free-standing (100) slab of polar orthorhombic (Pca21) HfO2 with 4 cation layers, polar c axis, optimized in-plane lattice constants, as-cut surface areas used, unpassivated by r2SCAN+rVV10 (remark: not checked against measurements; the film left that phase as it relaxed, and what it became depends on the search; the k-mesh can miss a band edge) => mean ionization potential (IP) of the top and bottom surfaces 8.57 eV, χ (mean of both faces) 3.77 eV, theoretical bandgap energy (counting any surface states) 4.79 eV